crystal	system	theory	result
gaseous [(LiF)2]⁺	doublet, cation of: lithium fluoride dimer	ωB97X-D3(BJ)	lithium–lithium distance 3.147 Å; minimum internuclear distance r_min(Li–F) 1.845 Å
gaseous [LiCl]2	name: lithium chloride dimer	ωB97X-D3(BJ)	lithium–lithium distance 2.549 Å; minimum internuclear distance r_min(Li–Cl) 2.183 Å
gaseous [(LiI)2]⁺	doublet, rearranged, cation of: lithium iodide dimer	ωB97X-D3(BJ)	lithium–lithium distance 3.729 Å; minimum internuclear distance r_min(Li–I) 2.614 Å